Nb3Al5 [P4/mmm], Ga substituting for Al (next to 6 Al and 6 Nb), 1 in 20 / r2SCAN+SOC / density of states within about 0.4 eV of the Fermi level: 0.401 states/eV per atom
ordered Hf₀.₅Zr₀.₅GeAs [#99], neutral V_As (5-fold site), 24-atom cell / r²SCAN / density of states within about 0.4 eV of the Fermi level: 0.359 states/eV per atom